GeIBr2 (C2/m), at 8 GPa
functional: optB88-vdW
lowest optical-branch frequency at the BZ center (negative for an imaginary mode): 44.45 cm⁻¹

rock-salt ScN (Fm-3m, no. 225), +4.5% uniaxial strain along [111]
functional: WC
lowest optical-branch frequency at the BZ center (negative for an imaginary mode): 275.3 cm⁻¹

Ca2TlIO6 (R3)
functional: r2SCAN+D3(BJ)
lowest optical-branch frequency at the BZ center (negative for an imaginary mode): 67.33 cm⁻¹
average high-frequency dielectric constant: 3.832
mean long-wavelength refractive index: 1.958

YTeBr (Pmmn, no. 59), +2% biaxial strain in the (001) plane
functional: HSE06+D3
lowest optical-branch frequency at the BZ center (negative for an imaginary mode): 49.53 cm⁻¹

Zr3S2Se4 (R3, no. 146), +2% uniaxial strain along [0001], other dimensions held
functional: r2SCAN+D3(BJ)
lowest optical-branch frequency at the BZ center (negative for an imaginary mode): 64.39 cm⁻¹

Ga5N3Sb2 (R3m)
functional: r2SCAN
lowest optical-branch frequency at the BZ center (negative for an imaginary mode): -29.01 cm⁻¹

Ca3AgGa2 (P4/mmm, no. 123)
functional: HSE06
lowest optical-branch frequency at the BZ center (negative for an imaginary mode): 69.20 cm⁻¹

Ba3Au2Zn2As4 (P-3m1, no. 164), +3% uniaxial strain along [1-100]
functional: BEEF-vdW
lowest optical-branch frequency at the BZ center (negative for an imaginary mode): 31.63 cm⁻¹

NaRbBi2O4 (C2)
functional: PBEsol
lowest optical-branch frequency at the BZ center (negative for an imaginary mode): 59.15 cm⁻¹
average high-frequency dielectric constant: 4.132
mean long-wavelength refractive index: 2.033

Cd4SSeTe2 (P3m1, no. 156)
functional: r2SCAN
lowest optical-branch frequency at the BZ center (negative for an imaginary mode): 23.71 cm⁻¹
Tr(κ_L)/3 at 300 K: 3.469 W m-1 K-1
lattice contribution to the thermal conductivity normal to the c axis at 300 K: 3.684 W m-1 K-1
lattice thermal conductivity κ_L along c at 300 K: 3.040 W m-1 K-1
direction-averaged lattice contribution to the thermal conductivity at 300 K with every element isotopically pure: 3.517 W m-1 K-1

B2PSb (R3m, no. 160), at 4 GPa
functional: PBEsol
lowest optical-branch frequency at the BZ center (negative for an imaginary mode): 143.4 cm⁻¹
Tr(κ_L)/3 at 300 K: 184.0 W m-1 K-1
lattice contribution to the thermal conductivity normal to the c axis at 300 K: 201.8 W m-1 K-1
lattice thermal conductivity κ_L along c at 300 K: 148.3 W m-1 K-1
direction-averaged lattice contribution to the thermal conductivity at 300 K with every element isotopically pure: 232.7 W m-1 K-1

In3AlP3As (Amm2, no. 38), +1.2% biaxial strain in the (010) plane
functional: r2SCAN
lowest optical-branch frequency at the BZ center (negative for an imaginary mode): 55.42 cm⁻¹

BaCdO2 (R-3m, no. 166)
functional: LDA
lowest optical-branch frequency at the BZ center (negative for an imaginary mode): 77.17 cm⁻¹

ZnSnBi2 (I-42d, no. 122), +1.5% uniaxial strain along [001], other dimensions held
functional: PBEsol
lowest optical-branch frequency at the BZ center (negative for an imaginary mode): 27.52 cm⁻¹

Sr2HfS4 (I4/mmm)
functional: PET-OMat-S (machine-learned potential)
lowest optical-branch frequency at the BZ center (negative for an imaginary mode): -57.94 cm⁻¹

CaVNiAs2 (I-4m2, no. 119), on the lattice of SrVNiAs2
functional: MACE-MPA-0 (machine-learned potential)
lowest optical-branch frequency at the BZ center (negative for an imaginary mode): 70.30 cm⁻¹